Computed values

Compound, Symmetry, Case, Functional, Remark, Result
NbRh, "P4/mmm, tetragonal", "niobium-site rhenium (ReNb), site fraction 1/16", HSE06 hybrid DFT, -, DOS near E_F (about ±0.4 eV) 0.585 states/eV per atom
NbIrNi4, F-43m, "neutral Ni-on-Ir antisite, 24-atom cell", HSE06 hybrid DFT, -, DOS near E_F (about ±0.4 eV) 0.615 states/eV per atom
Ir7Ga, "Fm-3m, cubic", -, optB88-vdW, -, DOS near E_F (about ±0.4 eV) 0.840 states/eV per atom
VCo7, "Fm-3m, cubic", "neutral antisite vanadium on the cobalt sublattice (next to 12 Co), 32-site supercell", r2SCAN meta-GGA, doubtful, DOS near E_F (about ±0.4 eV) 0.848 states/eV per atom; spin polarisation of the electronic states near the Fermi level -73.68 %; M_tot per cell 32.14 μB; largest single-site spin moment (m_max) 2.057 μB
Ba2Al3, "P-1, triclinic", "aluminum-site mercury (HgAl) (site 1 of 2), site fraction 1/18", HSE06 hybrid DFT, -, DOS near E_F (about ±0.4 eV) 0.473 states/eV per atom
Cs2NbBr2I4, "I4/mmm, tetragonal", -, DFT-LDA, -, DOS near E_F (about ±0.4 eV) 0.791 states/eV per atom
MgPd2Ag, "P4/mmm, tetragonal", -, r2SCAN meta-GGA, "doubtful: the average over energy may be far from the value at the Fermi level itself, and can even change the other way", DOS near E_F (about ±0.4 eV) 0.305 states/eV per atom
Yb4As3, I-43d, -, MS2, -, DOS near E_F (about ±0.4 eV) 0.618 states/eV per atom